First-principles data

Calculations on a (100)-oriented surface of triclinic Zr8Ta3SbO26 [P1, no. 1] with r2SCAN yield a surface energy γ of 1.20 J m⁻².

With r2SCAN, we obtain for hexagonal Ti3B4C [P63/mmc, no. 194] a G-modulus of 246 GPa and a modulus of elasticity in tension of 559 GPa.